ωB97M(2)//PBE0-D3(BJ) predicts that the gas-phase reaction GeI2 → GeI + I (remark: spin-orbit coupling is treated only roughly) has a bond dissociation enthalpy at 298 K of 255.9 kJ/mol.
r2SCAN gives an In atom (bonded to 6 O; 4.00 Å from the defect) at an O vacancy (charge 0; the missing O was bonded to 2 In and 2 Zn; nearest metals Zn at 1.6 Å, Zn at 1.8 Å, In at 1.9 Å, In at 2.8 Å and Zn at 2.9 Å) in amorphous In-Zn oxide (In:Zn = 1:3) (remark: such values missed their lab check, which had only other elements; a learned potential made the glass) a quadrupole coupling C_Q of ¹¹⁵In of 244 MHz and a field-gradient asymmetry η of 0.50.